| Crystal | Symmetry | System | Theory | Remark | Result |
|---|---|---|---|---|---|
| ordered BaCu2Sn0.5Ge1.5 | P-4m2 | neutral antisite copper on the germanium sublattice (4-fold site), calculated in a cell of 30 atoms | BEEF-vdW | - | electronic density of states near the Fermi level (within about 0.4 eV) 0.508 states/eV per atom |
| wurtzite BP | - | (10-10)-oriented surface, 8.3 Å slab | DFT (PBEsol) | - | electron affinity (EA) 4.5 eV |
| half-Heusler AsIrZr | - | (110)-oriented surface, 12.9 Å slab | HSE06 hybrid DFT | doubtful: it includes the strain energy of another functional's geometry | specific surface energy 1.9 J/m2 |
| NbRhPt3 intermetallic | Cmcm | (001)-oriented surface, 7.7 Å slab | DFT (PBEsol) | - | specific surface energy 2.6 J/m2 |
| Mg6In2N | Fm-3m | neutral In vacancy, 72-atom cell | r2SCAN meta-GGA | - | avg. 1NN radial relaxation around the defect (+ outward, − inward) 0.030 Å; largest displacement of a host atom 0.058 Å |
| GeNi3Pd2Si3 | Amm2 | - | HSEsol | - | calculated E_g 0.0 eV |
| TiAu2 | I4/mmm | Bi substituting for Ti, 1 in 9 | r2SCAN meta-GGA | - | electronic density of states near the Fermi level (within about 0.4 eV) 0.497 states/eV per atom; spin polarization around the Fermi energy 39.52 %; total spin moment m_s of the cell 4.79 Bohr magnetons; highest spin magnetic moment among all atomic sites 0.622 Bohr magnetons |
| RuRh2Co intermetallic | R-3m | - | MACE-MPA-0 (machine-learned potential) | - | bulk modulus 271 GPa |
| CS5Y5 | C2/m | - | DFT-LDA | - | mean atomic volume 21 Å³/atom |
| Pd3S (palladium sulfide) | Cmcm | - | HSE06 hybrid DFT | - | electronic density of states near the Fermi level (within about 0.4 eV) 0.297 states/eV per atom |
| AuAg intermetallic | P-3m1 | (10-10)-oriented surface, 9.9 Å slab | EAM (force field) | doubtful: the cells may differ in a second way, such as a distortion that only some of them made, so their differences needn't come from the stated change | specific surface energy 0.9 J/m2 |
| CaZrO3 (calcium zirconium oxide) | R-3 | - | HSE12s | doubtful | hole conductivity effective mass (directional harmonic mean) 2.404 m₀ |